DFT results

DFT (PBE) run on HfSnSe₂Te₂, nanosheet, +4% uniaxial strain in its plane, at right angles to a shortest lattice vector finished: density of states within about 0.2 eV of the Fermi energy = 0.197 states/eV per atom, strain energy Es = 6.173 meV atom⁻¹, uniaxial stress (tension positive) = 0.380 N/m
DFT (PBEsol) run on ZrVSi₂ (space group Pmn2₁), +1.8% shear strain between [001] and [010] finished: density of states within about 0.2 eV of the Fermi energy = 0.667 states/eV per atom, strain energy Es = 1.546 meV atom⁻¹, shear stress σs = 1.841 GPa